La3GaSi3 [#44] / r²SCAN / number of electrons in occupied 4p states per Ga atom: 2.2 / band center ε_4p − EF of occupied Ga states: -3.18 eV / number of electrons in occupied 3p states per Si atom: 2.8 / band center ε_3p − EF of occupied Si states: -2.94 eV
calcium monophosphide [#189] / r²SCAN / first-neighbor distance r(P–P): 2.24 Å / Ca–P nearest-neighbor distance: 2.89 Å
Sc5AgAl4 [P4/mmm] / r²SCAN / 11 component of the elastic stiffness tensor in Voigt notation: 106 GPa / 12 component of the elastic stiffness tensor in Voigt notation: 66.5 GPa / 13 component of the elastic stiffness tensor in Voigt notation: 77.3 GPa / 33 component of the elastic stiffness tensor in Voigt notation: 96.7 GPa / 44 component of the elastic stiffness tensor in Voigt notation: 84.2 GPa / 66 component of the elastic stiffness tensor in Voigt notation: 82.9 GPa
Tl2NiGeO6 [#12] / r2SCAN+U / E(VB) − E(VB−1) in the spin channel of the valence-band maximum: 0.12 eV
Zr2TaGe2 [#127] / r²SCAN / first-neighbor distance r(Ge–Ge): 2.57 Å / Zr–Ge nearest-neighbor distance: 2.71 Å / Ta–Ge nearest-neighbor distance: 2.73 Å
PdInTaO6 [#102] / r²SCAN / shear modulus of elasticity: 87.9 GPa / modulus of elasticity in tension: 232 GPa / Poisson's ratio ν: 0.32 / D_calc: 7.84 g/cm³ / bulk modulus (K): 214 GPa / universal anisotropy index A^U: 2.2
Sc2ZrRh3Si3 [#38] / r²SCAN / E_form: -1.1 eV/atom
Fe3GaAl [#166] / r²SCAN / lightness (L*): 81 / CIELAB a*: 0.00 / b* (CIELAB color): 4 / chroma (C*ab): 4
Mg4V2O9 [#165] / r²SCAN / shear modulus of elasticity: 71.3 GPa / modulus of elasticity in tension: 188 GPa / Poisson's ratio ν: 0.31 / D_calc: 3.83 g/cm³ / bulk modulus (K): 169 GPa / universal anisotropy index A^U: 1.4
Sr2Ti2O5 [#55] / r2SCAN+U / number of electrons in occupied 3d states per Ti atom: 2.2 / band center ε_3d − EF of occupied Ti states: -4.64 eV / number of electrons in occupied 2p states per O atom: 5.1 / band center ε_2p − EF of occupied O states: -5.42 eV
YAm3N4 [Cmmm] / HSE / calculated spin-resolved band gap (one channel): 1.86 eV
C24H12Cl4O8S8 [#12] / r2SCAN+rVV10 / me* (DOS): 1.9 m_0 / conduction-band effective DOS at 300 K: 6.7e+19 cm⁻³ / energy separation between the two lowest conduction bands: 0.64 eV / effective hole mass: 33 m_0 / density of states effective mass of holes: 12 m_0 / effective valence band density of states (300 K): 1.1e+21 cm⁻³